Calculated properties

1. Na2CuBe3As3 [Imm2]: r²SCAN+rVV10 density 4.13 g/cm³, energy above competing phases 91 meV/atom, cohesive energy 3.34 eV/atom